Crystal; Space group; Method; Crystal density [g/cm³]; ⟨dNN⟩ [angstrom]; Length of lattice vector a [angstrom]; c [angstrom]; Average of the 8 shortest interatomic distances from the Hf site [angstrom]
W₇Hf₂; P3̄m1; r2SCAN meta-GGA; 18.09; 2.725; 4.563; 8.366; 2.808